1. amorphous InGaZnO_x (In/Ga/Zn molar ratio 5/1/6), O atom (bonded to 2 In and 1 Ga; 3.86 Å from the defect) at an O vacancy holding one H (charge -1; as H on metal; the missing O was bonded to 1 In, 1 Ga and 1 Zn; nearest metals Ga at 1.8 Å, Zn at 2.1 Å, In at 2.7 Å, In at 3.0 Å and Zn at 3.0 Å): r²SCAN (remark: such values missed their lab check; a learned potential made the glass; it may ionize in a larger cell; metals trap two of the electrons, and in HSE06 such forms are almost never as stable as charge +1; includes a lasting rearrangement of the glass) quadrupole coupling C_Q of ¹⁷O 4.73 MHz, field-gradient asymmetry η 0.64
2. InGaZnO$_4$ (amorphous), O atom (neighbours Ga at 1.81 Å (which has 4 O), Zn at 1.94 Å (4 O), Zn at 2.01 Å (3 O), Zn at 2.46 Å (5 O); 2.49 Å from the defect) at interstitial H (charge -1; as H on metal; nearest metals Zn at 1.7 Å, Zn at 1.8 Å, Ga at 3.0 Å, Ga at 3.0 Å and Zn at 3.2 Å): HSE06 on r2SCAN geometries (remark: such values missed their lab check; a learned potential made the glass; usually not the lowest form at this charge; the sign means little, as η is near 1) quadrupole coupling C_Q of ¹⁷O 3.34 MHz, field-gradient asymmetry η 0.93